Calculated properties

TASK gives an O-vacancy center near the interface of a nitrided SiO2 gate dielectric on polar-oriented 4H-SiC (interface 1: nitrided SiO2/4H-SiC(0001), Si face, depth into amorphous SiO2: 2.0 Å, site coordination: 2 Si) (remark: one site in one model; the carrier is trapped on other atoms nearby; its rebonding leaves an atom further out short of a bond; the same calculation in HSE06 missed its lab check) a U_eff (q = +1) of 1.01 eV.

rev-vdW-DF2 predicts that Cl absorbed interstitially just under the (10-11) surface of Ru (areal chlorine concentration 1.5 nm⁻², lowest-energy configuration with the atom 2.15–4.3 Å below the surface) (remark: metastable, as a structure with a displaced host atom lies over 1 eV lower) has a lowest of the three vibrational frequencies of Cl (host atoms fixed) of 347 1/cm, a Cl vibrational frequency (second highest of three modes, frozen lattice) of 419 1/cm and a vibrational wavenumber of Cl in the frozen host (highest of its three modes) of 441 1/cm.

r2SCAN+rVV10 on rev-vdW-DF2 geometries predicts that an ordered monolayer of the thiol C6HF5S (R-SH → RS* + H*, R = pentafluorophenyl, H* on a surface anion) on uncoated AlN(10-10) substrate (remark: this kind of calculation missed its lab check) has a molecular areal density of lowest energy per molecule (candidates 2.59, 3.24 and 4.32) of 3.24 molecules/nm².

r2SCAN meta-GGA predicts that In at an Zr site in a-ZrB2 (unweighted average over sites) (remark: not checked against measurements; a learned potential made the glass; some hops end in hardly any well; only 2 sites gave a value; sites were chosen for an easy hop of the host's atom) has an activation barrier for a jump into an adjacent vacant Zr site of 0.36 eV and an activation energy offset from zirconium self-diffusion by vacancy hopping (migration energy difference minus vacancy binding energy) of -1.25 eV.